Calculated properties

According to r²SCAN, an O atom (bonded to 2 In and 1 Zn; to 2 In and 2 Zn without the defect; 3.02 Å from the defect) at an O vacancy holding two H (charge 0; as two H on metals; the missing O was bonded to 2 Ga and 2 Zn; nearest metals Ga at 1.8 Å, Zn at 2.1 Å, Ga at 2.7 Å, Zn at 2.7 Å and Zn at 3.6 Å) in low-density amorphous InGaZnO4 (5.24 g/cm³) (remark: not checked against measurements; a learned potential made the glass; includes a lasting rearrangement of the glass; with the core hole its sign may differ) has an initial-state O 1s binding-energy shift (relative to its element's mean in the defect-free film) of -0.34 eV and an initial-state O 1s binding-energy shift (relative to the same atom without the defect) of -0.19 eV.